DFT results

a (11-21) grain boundary in Ru by r2SCAN (on a learned potential's structure, mesh ang: 45) => grain boundary energy per unit area 1.02 J/m^2